PBE0 run on La2NiRuO6 [P21/c] (remark: doubtful) finished: computed largest energy gap near the Fermi level = 2.558 eV